compound	space group	system	theory	result
NaBa2Fe2N3	C2/c, No. 15	-	PET-OMat-S (machine-learned potential)	cell volume per atom 18.3 Å3/atom
ScTiNi	P-62m, No. 189	-	optB86b-vdW	density of states within about 0.2 eV of the Fermi energy 0.778 states/eV per atom
Cu3NO3Se	R3c, No. 161	-	MACE-MPA-0 (machine-learned potential)	lowest zone-centre optic mode frequency (negative when imaginary) 22.04 cm-1
Sc2Ru3Co	R-3m, No. 166	[0001] axis strained uniaxially by -1%	r²SCAN	calculated bandgap energy 0.00 eV
TiNi4Al5	P4/mmm, No. 123	ε_biax = +2% in the (001) plane	HSE12	density of states within about 0.2 eV of the Fermi energy 0.248 states/eV per atom
Sn3S5Te	P3m1, No. 156	-	rev-vdW-DF2	cell volume per atom 24.4 Å3/atom
TiV2AlC2	P6_3/mmc, No. 194	-	PBEsol	lowest zone-centre optic mode frequency (negative when imaginary) 88.32 cm-1
CsRbMgCrH6	P3m1, No. 156	AFM stacking of FM (10-11) layers	HSEsol	largest local magnetic moment (spin contribution) 1.996 Bohr magnetons
ordered Cd0.25Zn0.75Se0.5Te0.5	Pmm2, No. 25	-	PBEsol	lowest zone-centre optic mode frequency (negative when imaginary) 37.13 cm-1
RbKLiP	P2_1/m, No. 11	-	HSE06	mean Li-site bond distance (CN = 2) 2.394 angstrom
GeSi7C2	Imm2	+0.75% shear strain between [010] and [001]	GFN1-xTB (tight binding)	density of states within about 0.2 eV of the Fermi energy 0.064 states/eV per atom
ZrIrPb	P-62m, No. 189	-	MN15-L	density of states within about 0.2 eV of the Fermi energy 0.220 states/eV per atom